Relaxed structures from a DFT study of the etch step (*C)3Si• + SF6(g) → (*C)3SiF + SF5(g) (the dangling bond taking F from SF6) on 4H-SiC(0001), with one H on each top Si atom

They can include metastable forms, forms that only their symmetry keeps from distorting, and reference structures, such as a clean host or a free molecule. Many lattices were held, and may come from another functional. Learned potentials proposed many of the starting structures, and made any amorphous part.

A slab (48 C, 6 F, 23 H, 1 S and 48 Si atoms, net moment 1 μB), relaxed in r2SCAN+rVV10 with the first 36 atoms held:
126
Lattice="10.6518 0 0 -5.3259 9.2248 0 0 0 27.5" pbc="T T F"
H 0 0 6
H 5.326 0 6
H 2.663 1.537 6
H 7.989 1.537 6
H 0 3.075 6
H 5.326 3.075 6
H -2.663 4.612 6
H 2.663 4.612 6
H 0 6.15 6
H 5.326 6.15 6
H -2.663 7.687 6
H 2.663 7.687 6
C 0 0 7.098
C 5.326 0 7.098
C 2.663 1.537 7.098
C 7.989 1.537 7.098
C 0 3.075 7.098
C 5.326 3.075 7.098
C -2.663 4.612 7.098
C 2.663 4.612 7.098
C 0 6.15 7.098
C 5.326 6.15 7.098
C -2.663 7.687 7.098
C 2.663 7.687 7.098
Si 3.551 0 7.729
Si 8.877 0 7.729
Si 0.888 1.537 7.729
Si 6.214 1.537 7.729
Si -1.775 3.075 7.729
Si 3.551 3.075 7.729
Si 0.888 4.612 7.729
Si 6.213 4.612 7.729
Si -1.775 6.15 7.729
Si 3.551 6.15 7.729
Si -4.438 7.687 7.729
Si 0.888 7.687 7.729
C 3.551 0 9.615
C 8.877 -0.001 9.615
C 0.888 1.537 9.615
C 6.214 1.538 9.615
C -1.775 3.075 9.615
C 3.55 3.075 9.615
C 0.887 4.612 9.615
C 6.214 4.612 9.615
C -1.775 6.15 9.615
C 3.55 6.15 9.615
C -4.438 7.687 9.615
C 0.888 7.688 9.615
Si 0 0 10.245
Si 5.326 0 10.245
Si 2.663 1.537 10.244
Si 7.99 1.537 10.244
Si 0 3.074 10.243
Si 5.325 3.075 10.243
Si -2.663 4.612 10.244
Si 2.663 4.612 10.245
Si 5.325 6.149 10.243
Si 0 6.15 10.243
Si -2.662 7.687 10.243
Si 2.663 7.687 10.244
C 5.326 0.001 12.127
C 2.663 1.537 12.126
C 7.99 1.537 12.125
C -0.001 3.073 12.125
C 5.325 3.076 12.125
C -2.663 4.612 12.127
C 2.662 4.612 12.127
C 5.325 6.148 12.125
C -0.001 6.151 12.125
C -2.662 7.687 12.125
C 2.663 7.687 12.126
C -5.325 9.223 12.127
Si 1.776 -0.001 12.762
Si 7.102 0 12.761
Si -0.887 1.536 12.762
Si 4.438 1.538 12.762
Si 1.774 3.074 12.762
Si 7.1 3.073 12.758
Si -0.886 4.612 12.757
Si 4.437 4.612 12.761
Si 1.774 6.15 12.762
Si -3.552 6.151 12.757
Si -0.887 7.687 12.761
Si 4.438 7.686 12.762
C 1.776 -0.001 14.653
C 7.102 -0.001 14.652
C -0.888 1.537 14.654
C 4.437 1.537 14.653
C 1.775 3.074 14.653
C 7.097 3.067 14.653
C -0.88 4.612 14.652
C 4.438 4.612 14.653
C -3.555 6.156 14.652
C 1.775 6.15 14.652
C -0.888 7.686 14.653
C 4.438 7.686 14.653
Si -2.663 4.612 15.248
Si 5.326 0 15.27
Si 2.663 1.537 15.271
Si 7.989 1.535 15.274
Si 0.001 3.073 15.274
Si 5.323 3.074 15.274
Si 2.662 4.612 15.27
Si 5.324 6.149 15.274
Si 0.001 6.151 15.274
Si -2.662 7.688 15.274
Si 2.663 7.687 15.271
Si -5.325 9.224 15.273
H 2.663 1.537 16.761
H 7.988 1.534 16.764
H 0.001 3.073 16.764
H 5.323 3.073 16.764
H 2.659 4.613 16.76
H 5.324 6.15 16.764
H 0.002 6.151 16.763
H -2.663 7.687 16.764
H 2.662 7.687 16.76
H -5.324 9.224 16.764
H 0.001 9.223 16.759
F -2.358 4.774 18.727
F -0.881 5.564 20.198
F -1.515 3.431 20.292
S -2.263 4.816 20.301
F -3.012 6.202 20.308
F 7.007 4.069 20.404
F -2.169 4.858 21.871

A slab (48 C, 6 F, 23 H, 1 S and 48 Si atoms, net moment 1 μB), relaxed in r2SCAN+rVV10 with the first 36 atoms held:
126
Lattice="10.6518 0 0 -5.3259 9.2248 0 0 0 27.5" pbc="T T F"
H 0 0 6
H 5.326 0 6
H 2.663 1.537 6
H 7.989 1.537 6
H 0 3.075 6
H 5.326 3.075 6
H -2.663 4.612 6
H 2.663 4.612 6
H 0 6.15 6
H 5.326 6.15 6
H -2.663 7.687 6
H 2.663 7.687 6
C 0 0 7.098
C 5.326 0 7.098
C 2.663 1.537 7.098
C 7.989 1.537 7.098
C 0 3.075 7.098
C 5.326 3.075 7.098
C -2.663 4.612 7.098
C 2.663 4.612 7.098
C 0 6.15 7.098
C 5.326 6.15 7.098
C -2.663 7.687 7.098
C 2.663 7.687 7.098
Si 3.551 0 7.729
Si 8.877 0 7.729
Si 0.888 1.537 7.729
Si 6.214 1.537 7.729
Si -1.775 3.075 7.729
Si 3.551 3.075 7.729
Si 0.888 4.612 7.729
Si 6.213 4.612 7.729
Si -1.775 6.15 7.729
Si 3.551 6.15 7.729
Si -4.438 7.687 7.729
Si 0.888 7.687 7.729
C 3.551 0 9.615
C 8.877 0 9.615
C 0.888 1.537 9.615
C 6.214 1.538 9.615
C -1.775 3.075 9.615
C 3.55 3.075 9.615
C 0.888 4.612 9.615
C 6.214 4.613 9.615
C 3.55 6.15 9.615
C -1.775 6.15 9.615
C -4.438 7.688 9.615
C 0.888 7.688 9.615
Si 0 0 10.245
Si 5.326 0 10.244
Si 2.663 1.538 10.244
Si 7.989 1.537 10.244
Si 0 3.075 10.244
Si 5.326 3.075 10.244
Si -2.663 4.613 10.244
Si 2.663 4.613 10.244
Si 0 6.15 10.244
Si 5.326 6.15 10.244
Si -2.663 7.688 10.244
Si 2.663 7.687 10.244
C 0 0 12.126
C 5.326 0 12.125
C 2.663 1.538 12.126
C 7.989 1.538 12.125
C 0 3.075 12.126
C 5.326 3.075 12.126
C -2.663 4.613 12.128
C 2.663 4.613 12.126
C 0 6.15 12.126
C 5.326 6.15 12.126
C -2.663 7.688 12.126
C 2.663 7.688 12.126
Si 1.775 0.001 12.763
Si 7.101 0 12.761
Si -0.887 1.538 12.762
Si 4.438 1.537 12.761
Si 1.776 3.075 12.762
Si 7.1 3.073 12.758
Si -0.885 4.613 12.759
Si 4.438 4.613 12.762
Si -3.552 6.153 12.759
Si 1.776 6.15 12.762
Si -0.887 7.688 12.761
Si 4.438 7.688 12.763
C 1.776 0 14.653
C 7.102 0.001 14.651
C -0.887 1.538 14.651
C 4.439 1.539 14.651
C 1.775 3.075 14.651
C 7.102 3.077 14.654
C -0.89 4.613 14.655
C 4.438 4.613 14.652
C -3.549 6.148 14.656
C 1.775 6.15 14.651
C -0.887 7.688 14.651
C 4.439 7.687 14.653
Si -2.663 4.612 15.219
Si 0 0.001 15.275
Si 5.326 0.001 15.271
Si 2.663 1.538 15.272
Si 7.991 1.535 15.274
Si 0.001 3.072 15.274
Si 5.323 3.076 15.274
Si 2.662 4.613 15.273
Si 5.323 6.149 15.277
Si 0.001 6.154 15.275
Si -2.66 7.691 15.276
Si 2.663 7.688 15.272
H -0.005 0.009 16.764
H 5.326 -0.001 16.759
H 2.664 1.54 16.76
H 7.99 1.529 16.762
H 0.006 3.069 16.762
H 5.319 3.072 16.762
H 2.663 4.613 16.762
F 7.989 4.607 16.834
H 0.006 6.157 16.763
H 5.32 6.15 16.765
H -2.658 7.697 16.764
H 2.662 7.688 16.76
F -3.399 6.429 19.374
F -1.224 5.719 19.483
F 6.535 4.284 19.731
S -2.67 5.008 19.652
F -1.942 3.573 19.837
F -2.663 5.261 21.181

A slab (48 C, 6 F, 23 H, 1 S and 48 Si atoms, net moment 1 μB), relaxed in r2SCAN+rVV10 with the first 36 atoms held:
126
Lattice="10.6518 0 0 -5.3259 9.2248 0 0 0 27.5" pbc="T T F"
H 0 0 6
H 5.326 0 6
H 2.663 1.537 6
H 7.989 1.537 6
H 0 3.075 6
H 5.326 3.075 6
H -2.663 4.612 6
H 2.663 4.612 6
H 0 6.15 6
H 5.326 6.15 6
H -2.663 7.687 6
H 2.663 7.687 6
C 0 0 7.098
C 5.326 0 7.098
C 2.663 1.537 7.098
C 7.989 1.537 7.098
C 0 3.075 7.098
C 5.326 3.075 7.098
C -2.663 4.612 7.098
C 2.663 4.612 7.098
C 0 6.15 7.098
C 5.326 6.15 7.098
C -2.663 7.687 7.098
C 2.663 7.687 7.098
Si 3.551 0 7.729
Si 8.877 0 7.729
Si 0.888 1.537 7.729
Si 6.214 1.537 7.729
Si -1.775 3.075 7.729
Si 3.551 3.075 7.729
Si 0.888 4.612 7.729
Si 6.213 4.612 7.729
Si -1.775 6.15 7.729
Si 3.551 6.15 7.729
Si -4.438 7.687 7.729
Si 0.888 7.687 7.729
C 3.551 0 9.615
C 8.877 -0.001 9.615
C 0.888 1.537 9.615
C 6.214 1.537 9.616
C -1.775 3.075 9.615
C 3.55 3.075 9.615
C 0.887 4.612 9.616
C 6.213 4.612 9.615
C -1.775 6.15 9.615
C 3.55 6.15 9.615
C -4.438 7.687 9.616
C 0.888 7.688 9.615
Si 0 0 10.245
Si 5.326 0 10.245
Si 2.663 1.537 10.244
Si 7.989 1.537 10.243
Si 0 3.074 10.243
Si 5.325 3.075 10.243
Si -2.663 4.612 10.242
Si 2.663 4.612 10.245
Si 5.325 6.149 10.243
Si 0 6.15 10.243
Si -2.662 7.687 10.243
Si 2.663 7.687 10.244
C 5.326 0 12.127
C 2.663 1.537 12.127
C 7.99 1.536 12.125
C 0 3.073 12.125
C 5.324 3.076 12.126
C -2.663 4.612 12.125
C 2.662 4.612 12.127
C 5.324 6.148 12.125
C 0 6.151 12.125
C -2.662 7.687 12.125
C 2.663 7.687 12.126
C -5.326 9.224 12.127
Si 1.776 -0.001 12.761
Si 7.101 0 12.762
Si -0.888 1.536 12.761
Si 4.438 1.537 12.762
Si 1.775 3.074 12.762
Si 7.1 3.073 12.756
Si -0.886 4.612 12.756
Si 4.437 4.612 12.761
Si 1.775 6.15 12.762
Si -3.552 6.151 12.756
Si -0.888 7.687 12.761
Si 4.438 7.686 12.762
C 1.775 0 14.653
C -0.888 1.537 14.653
C 4.438 1.536 14.654
C 1.775 3.074 14.654
C 7.096 3.067 14.651
C -0.879 4.612 14.65
C 4.438 4.612 14.654
C 1.775 6.15 14.653
C -3.556 6.157 14.651
C -0.888 7.686 14.653
C 4.437 7.687 14.653
C 1.775 9.224 14.654
Si -2.663 4.612 15.243
Si 0 -0.001 15.27
Si 2.663 1.537 15.271
Si 7.989 1.535 15.273
Si 0.001 3.073 15.273
Si 5.323 3.074 15.273
Si 2.662 4.612 15.271
Si 5.323 6.15 15.273
Si 0.001 6.151 15.273
Si -2.663 7.689 15.273
Si 2.663 7.687 15.271
Si -0.001 9.223 15.272
H -0.001 0.001 16.76
H 2.662 1.537 16.761
H 7.988 1.537 16.763
H -0.001 3.076 16.763
H 5.326 3.074 16.763
H 2.662 4.612 16.761
H -0.001 6.149 16.763
H 5.326 6.15 16.763
H -2.663 7.685 16.763
H 2.663 7.686 16.761
H -0.003 9.217 16.763
F -2.592 4.698 18.518
F -1.706 3.407 20.103
F 6.766 3.864 20.128
S -2.567 4.725 20.097
F -1.25 5.587 20.059
F -3.429 6.043 20.085
F -2.543 4.752 21.669

A slab (48 C, 6 F, 23 H, 1 S and 48 Si atoms, net moment 1 μB), relaxed in r2SCAN+rVV10 with the first 36 atoms held:
126
Lattice="10.6518 0 0 -5.3259 9.2248 0 0 0 27.5" pbc="T T F"
H 0 0 6
H 5.326 0 6
H 2.663 1.537 6
H 7.989 1.537 6
H 0 3.075 6
H 5.326 3.075 6
H -2.663 4.612 6
H 2.663 4.612 6
H 0 6.15 6
H 5.326 6.15 6
H -2.663 7.687 6
H 2.663 7.687 6
C 0 0 7.098
C 5.326 0 7.098
C 2.663 1.537 7.098
C 7.989 1.537 7.098
C 0 3.075 7.098
C 5.326 3.075 7.098
C -2.663 4.612 7.098
C 2.663 4.612 7.098
C 0 6.15 7.098
C 5.326 6.15 7.098
C -2.663 7.687 7.098
C 2.663 7.687 7.098
Si 3.551 0 7.729
Si 8.877 0 7.729
Si 0.888 1.537 7.729
Si 6.214 1.537 7.729
Si -1.775 3.075 7.729
Si 3.551 3.075 7.729
Si 0.888 4.612 7.729
Si 6.213 4.612 7.729
Si -1.775 6.15 7.729
Si 3.551 6.15 7.729
Si -4.438 7.687 7.729
Si 0.888 7.687 7.729
C 3.551 0 9.615
C 8.877 -0.001 9.615
C 0.888 1.537 9.615
C 6.214 1.538 9.616
C -1.775 3.075 9.614
C 3.55 3.075 9.615
C 0.888 4.612 9.616
C 6.214 4.612 9.615
C -1.775 6.15 9.615
C 3.55 6.15 9.615
C -4.438 7.687 9.616
C 0.888 7.688 9.615
Si 0 0 10.245
Si 5.326 0 10.245
Si 2.663 1.537 10.244
Si 7.99 1.537 10.243
Si 0 3.074 10.243
Si 5.326 3.075 10.243
Si -2.663 4.612 10.242
Si 2.663 4.612 10.245
Si 5.326 6.149 10.243
Si 0 6.151 10.243
Si -2.662 7.687 10.243
Si 2.663 7.687 10.244
C 0.001 -0.001 12.128
C 5.327 0.001 12.128
C 2.663 1.537 12.127
C 7.991 1.537 12.125
C 0 3.073 12.125
C 5.325 3.076 12.125
C -2.663 4.612 12.125
C 2.662 4.612 12.128
C 5.325 6.149 12.125
C 0 6.152 12.125
C -2.661 7.688 12.126
C 2.663 7.687 12.127
Si 1.776 -0.001 12.762
Si 7.102 0.001 12.762
Si -0.887 1.537 12.761
Si 4.438 1.538 12.762
Si 1.775 3.075 12.762
Si 7.101 3.074 12.755
Si -0.886 4.612 12.755
Si 4.438 4.612 12.761
Si -3.551 6.151 12.756
Si 1.775 6.15 12.762
Si -0.887 7.688 12.761
Si 4.439 7.687 12.762
C 7.098 3.068 14.65
C -0.878 4.612 14.649
C 1.776 0 14.654
C 7.102 0 14.653
C -0.887 1.538 14.653
C 4.438 1.538 14.654
C 1.777 3.074 14.653
C 4.44 4.612 14.653
C -3.554 6.157 14.651
C 1.776 6.15 14.654
C -0.887 7.687 14.654
C 4.438 7.687 14.655
Si -2.661 4.612 15.243
Si 0 0 15.271
Si 5.327 0.001 15.272
Si 2.663 1.538 15.271
Si 7.99 1.536 15.273
Si 0.002 3.073 15.272
Si 5.325 3.075 15.274
Si 2.664 4.612 15.27
Si 5.325 6.15 15.273
Si 0.001 6.151 15.274
Si -2.662 7.689 15.273
Si 2.663 7.688 15.271
H -0.002 0.005 16.762
H 5.327 0.001 16.763
H 2.663 1.538 16.762
H 7.99 1.537 16.764
H 0.004 3.073 16.762
H 5.326 3.075 16.764
H 2.669 4.611 16.76
H -0.001 6.149 16.764
H 5.324 6.15 16.763
H -2.663 7.689 16.764
H 2.661 7.688 16.762
F 7.657 4.774 18.454
F 8.557 3.473 20.024
F 6.359 3.839 20.007
S 7.641 4.754 20.033
F 6.726 6.036 20.038
F -1.73 5.671 20.056
F 7.626 4.735 21.606
